Computed values

Ta4MoC5 (C2/m) / DFT (PBEsol) / crystallographic density D$_x$ 13.50 g/cc / average distance from each atom to its closest neighbor 2.182 Å / cell parameter a 10.39 Å / lattice parameter b 3.123 Å / c lattice constant 7.669 Å / interaxial angle β in the conventional cell 119.6 degrees
hexagonal indium aluminum oxide InAlO$_3$ (P6$_3$/mmc) / DFT (PBE) / E$_f$ -2.21 eV atom⁻¹
rhombohedral ZrHf$_6$C$_4$N$_3$ (R3m) / PET-OMat-S (machine-learned potential) / G$_H$ 161.9 GPa / E$_{Hill}$ 395.8 GPa / second-order elastic constant C$_{11}$ 451.3 GPa / second-order elastic constant C$_{12}$ 127.6 GPa / second-order elastic constant C$_{13}$ 138.4 GPa / second-order elastic constant C$_{33}$ 428.4 GPa
trigonal SnGeSSe (P3m1) / DFT (PBEsol) / crystallographic density D$_x$ 5.277 g/cc / average distance from each atom to its closest neighbor 2.648 Å / cell parameter a 3.776 Å / mean bond length between the Ge site and its 3 nearest neighbours 2.532 Å